With r2SCAN, we obtain for a tantalum-for-vanadium substitution (Ta(V)) (site 1 of 2) in V3Ru (Cmcm, No. 63) (Ta doping level: 8.33%) a density of states within about 0.4 eV of the Fermi level of 0.661 states/eV per atom.
With PBEsol, we obtain for a neutral oxygen interstitial (O(i)) in Mg5Zn2In (Fmmm, No. 69) (cell size N_atoms = 32) a density of states within about 0.4 eV of the Fermi level of 0.373 states/eV per atom.